Simulation summary

Compound	System	Functional	Remark	Result
bare Ru(0001)	ordered monolayer of the thiol C12H10S (R-SH → RS* + ½ H2, R = biphenyl-4-yl), 3.97 molecules per nm², 2 per cell	BEEF-vdW on rev-vdW-DF2 geometries	this kind of calculation missed its lab check; such changes were mostly too negative	change in work function on coating -1.67 eV
hydroxylated α-cristobalite SiO2(101) (single silanols, 4.9 OH/nm²)	Ru atom (in C8H8O2Ru; bonded to 6 C, and to O of the surface) of the adsorbed product of the step Ru(chd)(CO)3 → Ru(chd)(CO)2* + CO (chd = 1,3-cyclohexadiene), coverage 0.61 per nm²	r2SCAN ΔSCF on r2SCAN+rVV10 geometries	its lab check passed, but had no case like this; its calibration, in a metal, may not carry over; the product may have lower forms; less sure for a transition metal in a compound	core-level Ru 3d5/2 binding energy (from the vacuum level of the adsorbate-free surface, calibrated to one measured line) 286.48 eV
InGaZnO4 (amorphous, quench rate = 270 K/ps)	O atom (bonded to 1 In and 2 Zn; 2.70 Å from the defect) at an O vacancy (charge 0; the missing O was bonded to 1 In, 1 Ga and 1 Zn; nearest metals Zn at 1.3 Å, Ga at 2.0 Å, In at 2.4 Å, Ga at 3.2 Å and Ga at 3.5 Å)	DFT-r2SCAN	such values missed their lab check; a learned potential made the glass	quadrupole coupling C_Q of ¹⁷O 4.34 MHz; field-gradient asymmetry η 0.60
surface-hydroxylated alpha-Al2O3(0001) with bridged OH groups at an areal density of 15.3 nm⁻²	ordered monolayer of the silanetriol C18H40O3Si (O-H* + R-Si(OH)3 → O-Si(OH)2R* + H2O, R = octadecyl)	rev-vdW-DF2	not checked against measurements; the silanes aren't cross-linked; a small difference, which magnifies errors	reaction energy per added molecule (on going from 3.41 to 5.11 per nm², negative if favourable) -0.3 eV
amorphous HfO2 with 6.7 OH/nm²	reaction O-H* + HfCpCl3 → O-HfCl3* + CpH (HfCpCl3 = trichloro(cyclopentadienyl)hafnium) at a full inhibitor layer of (dimethylamino)trimethylsilane (bound by SiMe3(NMe2) + H* → SiC3H9* + C2H7N; 2.5 per nm²), 1.19 nm² cell	r2SCAN+rVV10	not checked against measurements; one patch of a glass that a learned potential made	transition-state energy (relative to the separated reactants) 0.93 eV; activation barrier (from the adsorbed state) 1.69 eV; shift of the transition-state energy by the inhibitor (inhibited less uninhibited surface, each at its best site) 2.17 eV; reaction energy (from the separated reactants to the adsorbed products) -0.19 eV; reaction energy (from the separated reactants to the separated products) -0.22 eV
gas-phase abstraction Ru(chd)(CO)3 + OH → Ru(cyclo[CH2CHCHCHCHCH])(CO)3 + H2O	chd: 1,3-cyclohexadiene	transition-state theory with Eckart tunneling on r2SCAN-D4//ωB97X-D3(BJ)	not checked against measurements; overstated, as the saddle lies below the reactants	log10 of the rate constant in cm³ molecule⁻¹ s⁻¹ (100 °C, high-pressure limit) -9.3; log10 of the rate constant in cm³ molecule⁻¹ s⁻¹ (200 °C, high-pressure limit) -9.6; log10 of the rate constant in cm³ molecule⁻¹ s⁻¹ (300 °C, high-pressure limit) -10.0; log10 of the rate constant in cm³ molecule⁻¹ s⁻¹ (400 °C, high-pressure limit) -10.3
non-polar orthorhombic (Pbcn) Hf0.5Zr0.5O2 with Ce on 6.25% of the cation sites	clamped to the polar phase's (111) plane at +2% biaxial strain, in its own lowest orientation, one quasi-random Hf15Zr15Ce2O64 cell	HSE06 on r2SCAN+rVV10 geometries	not checked against measurements	energy relative to the polar Pca21 film 19.2 meV per formula unit
zinc-blende Si0.5Ge0.5	Cd-for-Si substitution (Cd(Si)), an ordered alloy, in its lowest form at each charge	DFT-HSE06	not checked against measurements	transition level above the valence band top at a hydrostatic volume change of -1.5% (-1/-2) 0.566 eV; transition level above the valence band top at a hydrostatic volume change of +1.5% (-1/-2) 0.560 eV; transition level above the valence band top at -2% biaxial strain in the (001) plane in the most favourable orientation (-1/-2) 0.534 eV; transition level above the valence band top at +2% biaxial strain in the (001) plane in the most favourable orientation (-1/-2) 0.450 eV; transition level above the valence band top at -1% strain under uniaxial stress along [110] in the most favourable orientation (-1/-2) 0.538 eV; transition level above the valence band top at +1% strain under uniaxial stress along [110] in the most favourable orientation (-1/-2) 0.546 eV